- orthorhombic PdSe2, gap: HSE06, wavelength: 273, period: 110, width: 33, height: 165: r2SCAN with the gap of HSE06, with independent particles film RI at 273 nm 1.98, film k at 273 nm 1.78